Calculated properties

compound & space group & system & method & work function [eV] \\
\hline
Hf$_6$Zn$_7$(10-11) & R-3m & d$_{slab}$ = 13.3 Å & vdW-DF3-opt2 & 4.0 \\